aluminium oxide [R-3c], corundum-type, isotropic in-plane tensile strain in (10-10), zero stress normal to the plane
functional: r2SCAN
separation of the aluminum–oxygen neighbours most extended by the load when biaxially strained by 0%: 1.967 Å
separation of the aluminum–oxygen neighbours most extended by the load when biaxially strained by 0.8%: 1.982 Å
separation of the aluminum–oxygen neighbours most extended by the load when biaxially strained by 2%: 2.005 Å
separation of the aluminum–oxygen neighbours most extended by the load when biaxially strained by 4%: 2.047 Å
separation of the aluminum–oxygen neighbours most extended by the load when biaxially strained by 6%: 2.094 Å
separation of the aluminum–oxygen neighbours most extended by the load when biaxially strained by 8%: 2.149 Å

single NH<sub>3</sub> molecule interacting with a perfect freestanding hexagonal SiO<sub>2</sub> bilayer
functional: transition-state theory on HSE06-D3(BJ) on r2SCAN+rVV10 geometries
remark: not checked against measurements; rough, by a factor of ten or more; no tunnelling
log10 of the crossing frequency in s⁻¹ through a single pore from the gas at 1 bar, 25 °C: -11.7
log10 of the crossing frequency in s⁻¹ through a single pore from the gas at 1 bar, 400 °C: -2.2

monoclinic hafnium dioxide [P2<sub>1</sub>/c], Y<sub>Hf</sub> defect, charge 0, spin 1/2, about C1 symmetry, nucleus: O with 2 Hf at 1.99 to 2.10 Å and 1 Y at 2.16 Å, 2.9 Å from the atom with the most spin
functional: HSE06
remark: a lower, rearranged state exists
oxygen-17 hyperfine interaction tensor eigenvalue closest to zero: -0.31 MHz
¹⁷O principal hyperfine coupling constant (middle by magnitude): -0.60 MHz
¹⁷O HFC principal value A<sub>ii</sub> (greatest in magnitude): -14.1 MHz
A<sub>iso</sub>^core(¹⁷O): 3.68 MHz

InGaZnO<sub>4</sub> in the amorphous state, 11 O atoms (those within 4 Å of the defect) at an O vacancy holding one H (charge +1; as H on metal; the missing O was bonded to 2 In, 1 Ga and 1 Zn; nearest metals Ga at 2.0 Å, In at 2.3 Å, Zn at 2.3 Å, In at 2.4 Å and Zn at 3.3 Å)
functional: r2SCAN
remark: not checked against measurements; a learned potential made the glass; without the cell's charged background, about 0.2 eV higher per unit of positive charge
initial-state ⟨E<sub>B</sub>(defect) − E<sub>B</sub>(no defect)⟩ for the O 1s level of the same atoms: 0.26 eV

single gas-phase pair of neutral Sn and W atoms, lowest-energy state found, with respect to the isolated atoms
functional: scalar-relativistic LDA
remark: not checked against measurements; lacks spin-orbit coupling, which matters here
interaction potential at an internuclear distance of 1.8 Å: 6.333 eV
interaction potential at an internuclear distance of 2 Å: 0.347 eV
interaction potential at an internuclear distance of 2.2 Å: -2.245 eV
interaction potential at an internuclear distance of 2.4 Å: -3.217 eV

beta-Si3N4 [P63/m], B on Si's site next to a vacancy of N, charge +1, spin 1/2, on the N site with 3 Si at a mean 1.73 Å, about Cs symmetry, nucleus: Si with 4 N at 1.72 to 1.75 Å, 2.98 Å from the atom with the most spin, mean of 2 alike
functional: PBEsol on HSE06 geometries
remark: this charge is never the stable one; the isotropic part lacks core polarization
A<sub>iso</sub>(²⁹Si): -9.13 MHz
silicon-29 dipolar hyperfine coupling constant (A∥ − A<sub>iso</sub>)/2: -0.44 MHz

fluorine-passivated Si(100)-2×1 surface with a single F on every dimer atom, Cl atom (bonded to Si of the surface) of reacted ZrCl4 (split into Cl3FZr (with F from the slab, on F) and Cl (on Si)), at a coverage of 0.85/nm²
functional: HSE06 ΔSCF on r2SCAN+rVV10 geometries
remark: not checked against measurements; other products may be lower
Cl 2p3/2 core-level shift with respect to Zr-bound Cl in gaseous ZrCl<sub>4</sub>: -0.91 eV

SiOCN glass (H atomic fraction 11%, model stoichiometry Si<sub>40</sub>O<sub>40</sub>N<sub>18</sub>C<sub>10</sub>H<sub>14</sub>), reaction Si-N + H2O → Si-OH + H-N of one molecule with one Si-N bond, single representative site, d(Si–N) = 1.72 Å, attacked Si coordination: 2 O + 2 N, leaving N coordination: 3 Si, ∠Si–N–Si = 122° and 127° to the breaking bond
functional: rev-vdW-DF2 on r2SCAN+rVV10 geometries
remark: the same calculation in r2SCAN+rVV10 missed its lab check on reaction energies; the glass is a bond-switching model; the attacked bond doesn't fully break
reaction energy relative to the gas-phase molecule and the pristine glass (negative = exothermic): 0.97 eV

bare Mo(110) slab, reaction Mo(CO)6 → Mo(CO)5* + CO* at a full inhibitor layer of trimethylamine (bound by NMe3 → C3H8N* + ½ H2; 3.3 per nm²), 1.54 nm² supercell
functional: rev-vdW-DF2//r2SCAN+rVV10
remark: not checked against measurements
reaction energy to the adsorbed products, relative to the separated reactants: -1.98 eV

amorphous In-Ga-Zn oxide (In:Ga:Zn = 1:1:4), Zn atom (bonded to 4 O; 3.81 Å from the defect) at an O vacancy (charge +2; the missing O was bonded to 2 Ga and 1 Zn; nearest metals Zn at 2.6 Å, Ga at 3.0 Å, Zn at 3.1 Å, Ga at 3.1 Å and In at 3.1 Å)
functional: r2SCAN
remark: not checked against measurements; a learned potential made the glass; includes a lasting rearrangement of the glass; without the cell's charged background, about 0.2 eV higher per unit of positive charge; with the core hole its sign may differ
initial-state Zn 1s core-level binding energy shift relative to the Zn average in the defect-free film: -0.24 eV
change in the atom's initial-state Zn 1s binding energy on introducing the defect: -0.14 eV

reaction H2* + Cl* → HCl* + H* on Si-terminated ZrSi2(021) (axes c < a < b)
functional: rev-vdW-DF2
remark: not checked against measurements
energy change of the surface reaction, each species adsorbed on its own: 1.03 eV

the reaction Rh(acac)(cod)* + O* → Rh(cyclo[CH2CH2CHCHCH2CHCHCH])(acac)* + OH* on Rh(211), acac: acetylacetonate, cod: 1,5-cyclooctadiene
functional: r2SCAN+rVV10//rev-vdW-DF2
remark: the same calculation in rev-vdW-DF2 missed its lab check; the slab's lower magnetic state isn't used; further bonds break past the saddle
activation energy E<sub>a</sub> (reference: reactants adsorbed separately): 1.41 eV